Simulation summary

Within vdW-DF2, C40 TaSi₂ is found to have a magnetic moment of 0.00 μB/atom.
Within r2SCAN+U, LiMnPO4 (Pnma) (remark: in its own antiferromagnetic order) is found to have a magnetic moment of 0.00 μB/atom.
CsCl-type LuPd (Pm-3m) was studied in r2SCAN+rVV10, where its magnetic moment equals 0.00 μB/atom.
Within vdW-DF-cx, Fe2Mo3O8 (P63mc) (remark: in its own antiferromagnetic order) is found to have a magnetic moment of 0.00 μB/atom.